DFT results

Compound, System, Method, Remark, Result
180° domain wall on (010) in polar orthorhombic (Pca21) HfO₂, "tetragonal motif preserved, 0.5 u.c. polar-layer shift, strains ε_aa = -3% and ε_bb = 0% transverse to the polarization", r2SCAN meta-GGA, not checked against measurements, "wall energy 380.5 mJ/m²; barrier for the whole wall to move one step, with oxygen staying in its cation tetrahedron 113.3 mJ/m²; polarization discontinuity across the wall, O retained in its cation tetrahedron 113.8 μC cm⁻²"
180° polarization domain wall on (101̄0) in wurtzite-structure SiC, "IDB* boundary on {10-10}, +2% equibiaxial strain ⊥ c", DFT (PBEsol), not checked against measurements, wall energy 427.9 mJ/m²; domain-wall migration barrier per unit area 844.2 mJ/m²; ΔP between the adjacent domains 365.3 μC cm⁻²